| formula | system | theory | remark | result |
|---|---|---|---|---|
| SiO2(101) (α-cristobalite, single SiOH: 4.9 nm⁻²) | C atom (in a molecule with no bond to the surface; bonded to 2 O and C) of intact adsorbed tBuCOOH, θ = 0.61 nm⁻² | PBEsol ΔSCF on r2SCAN+rVV10 geometries | not checked against measurements | core-level C 1s binding-energy shift (relative to C bonded to 2 O and C in gaseous tBuCOOH) 0.07 eV |
| rutile-phase TiO2 containing 2 In and 1 Mo in place of Ti atoms per 8 formula units | energetically preferred among the configurations studied, free of stress, space group No. 44 (Imm2), a ≤ b (ideal rutile host axes) | LDA | the same calculation in PBEsol on the r2SCAN+rVV10 structure missed its lab check | electronic dielectric constant along a 6.00; ε^∞_bb 6.00; optical permittivity ε∞ along c 6.74 |